According to HSE06, TlBO2 (space group No. 187) has a calculated energy band gap of 3.1 eV. According to r²SCAN+U+rVV10, MnK2F5 (space group No. 12) has a calculated energy band gap of 2.2 eV. According to HSE06, TlBe2BO3F2 (space group No. 155) has a calculated energy band gap of 5.4 eV. At the HSE06 level, TcPdF6 (space group No. 102) shows a calculated energy band gap of 3.0 eV. According to HSE06+D3, VRbCl3 (space group No. 194) has a calculated energy band gap of 4.4 eV. As measured, ZnLi2SiS4 (orthorhombic) has a band gap of 3.9 eV. At the HSE06 level, ZnLi2SiS4 (space group No. 7) shows a calculated energy band gap of 4.7 eV. At the GW (G₀W₀@r²SCAN) level, NbI2Br2 (space group No. 8) (start: r²SCAN) shows a calculated energy band gap of 1.5 eV. At the r²SCAN+rVV10 level, CrCoO4H2 (space group No. 164) shows a calculated energy band gap of 1.7 eV.